Calculated properties

| Crystal | Symmetry | Case | Functional | Remark | Seebeck coefficient at 600 K (doping 1e+18 per cm³) [μV/K] | Seebeck coefficient at 600 K (doping 1e+19 per cm³) [μV/K] | Seebeck coefficient at 600 K (doping 1e+20 per cm³) [μV/K] | Seebeck coefficient at 600 K (doping 1e+21 per cm³) [μV/K] |
|---|---|---|---|---|---|---|---|---|
| Mg3Ti2O7 | Cmc21 | electrons | HSE06 with spin–orbit coupling | - | -779 | -580 | -384 | -200 |
| Y11Nb3O24 | P1 | electrons | HSE06 with spin–orbit coupling | The electrons are so heavy that they may hop rather than move in bands, which the calculation assumes | -733 | -534 | -335 | -131 |